Within r²SCAN+rVV10, Nb2MoTe4 (P4/m) is found to have a computed electronic band gap of 0.00 eV. La$_{6}$NbNi (Pmmn) was studied in r2SCAN, where its computed electronic band gap equals 0.00 eV.